OSG (SiCOH) with two methyl groups per three Si atoms (modeled as Si₂₇C₁₈O₄₅H₅₄), reaction Si-O + H2O → Si-OH + H-O of one molecule with one Si-O bond, site selected as typical, Si–O distance 1.63 Å, first shell of 3 O and 1 C for the attacked Si and 2 Si for the leaving O, Si–O–Si = 145° by PBE0-D3(BJ) on r2SCAN+rVV10 geometries (remark: not checked against measurements; the glass is a bond-switching model) → energy of the pre-reaction complex relative to the gas-phase molecule and the bare glass -0.40 eV
amorphous Ga2O3, O atom (bonded to 3 Ga; 3.32 Å from the defect) at an O vacancy (charge +2; the missing O was bonded to 3 Ga; nearest metals Ga at 2.2 Å, Ga at 2.4 Å, Ga at 2.7 Å, Ga at 3.4 Å and Ga at 3.5 Å) by r²SCAN (remark: not checked against measurements; a learned potential made the glass; without the cell's charged background, about 0.2 eV higher per unit of positive charge; with the core hole its sign may differ) → ΔEB(O 1s, initial state) with respect to the pristine-film O average 0.07 eV, O 1s binding energy shift in the initial-state approximation, relative to the same atom without the defect -0.02 eV
combined attack of HF and H₃O⁺ on a Ge(OH)₂F-OGe(OH)₃ cluster representing GeO₂ with Ge–O bond rupture in aqueous medium, associative reaction path, 1 M etchant as a preformed complex, 3 added explicit waters by ωB97M-V/C-PCM//B3LYP-D4 (remark: this method missed its lab check; no saddle was found, so a constrained structure stands in for it) → Gibbs energy ΔG of the Ge–O bond-breaking transition state TS3 at 25 °C referenced to infinitely separated reactants 29.0 kJ/mol
isolated system of one neutral boron atom and one neutral scandium atom, energetically most favorable electronic state identified by scalar-relativistic r2SCAN → highest occupied molecular orbital (HOMO) energy at r = 1.4 Å -3.81 eV, highest occupied molecular orbital (HOMO) energy at r = 1.5 Å -3.41 eV, highest occupied molecular orbital (HOMO) energy at r = 1.6 Å -3.12 eV, highest occupied molecular orbital (HOMO) energy at r = 1.8 Å -3.99 eV